Computed values

We ran r²SCAN on CaAlSiH in P3m1, #156 and found that its volume per atom is 17.4 Å³ per atom. We ran r2SCAN+U on CrTiTaO6 in P42nm, #102 and found that its volume per atom is 10.7 Å³ per atom. When Hg2Mo2TeO9 in P21/c, #14 is calculated with r2SCAN+rVV10, the volume per atom is 14.6 Å³ per atom. When Cu2GaS3 in Cc, #9 is calculated with HSE, the volume per atom is 18.6 Å³ per atom. When Nb20Ge14C in P-31m, #162 is calculated with r²SCAN, the volume per atom is 16.3 Å³ per atom. When Li3SnB5O10 in P-1, #2 is calculated with r²SCAN, the volume per atom is 11.3 Å³ per atom. We ran r²SCAN on SmMo6Se4S4 in P1, #1 and found that its volume per atom is 20.3 Å³ per atom. We ran r2SCAN+rVV10 on Ta3Ga2N in P4132, #213 and found that its volume per atom is 14.1 Å³ per atom.